Simulation summary

PBEsol on r2SCAN+rVV10 geometries run on a free-standing (101) film of 6 cation layers cut from tetragonal (P42/nmc) Hf0.5Zr0.5O2, indexed on a 3.6 × 3.6 × 5.2 Å cell, Hf and Zr in alternate planes, with 2 H2O taken up on each face, doped with 2 Y for Hf and 1 O vacancy per 45 Å² cell, dopants in the second cation layer at the face with the higher vacuum level before doping (remark: not checked against measurements; sensitive to the arrangement of H) finished: dopant-induced change in the vacuum energy difference across the slab (surface with higher E_vac before doping minus the opposite surface) = 0.40 eV